First-principles data

With DFT-r2SCAN, we obtain for triclinic Cs2U3O14Te2 [P-1] a formation energy of -2.56 eV/atom.

Calculations on triclinic C22H16Ag4N14O12 [P-1] with r2SCAN+rVV10 shifted to the HSE06 gap yield a refractive index at 589 nm (at 37° from a) of 1.65, a refractive index at 589 nm (nearly perpendicular to the ab plane) of 1.96 and a refractive index at 589 nm (at 18° from b) of 2.02.

Calculations on tetragonal InNi9Zr2 [P4/mmm] with DFT-r2SCAN yield a resistivity times mean free path along worst axis of 32.8 ×10⁻¹⁶ Ω m² and a spin polarisation of current of 6 %.

With r2SCAN+rVV10, we obtain for rhombohedral OsY6SrBr12 [R-3] a magnetisation of 0.037 T and a spin polarisation at Fermi level of -100 %.